First-principles data

Formula; System; Functional; Remark; Total energy minus that of 4 perovskite BaZrO3 + 1 rock-salt BaO [meV per formula unit]
Ruddlesden-Popper Ba5Zr4O13; stress-free; r²SCAN+rVV10; not checked against measurements; -179.3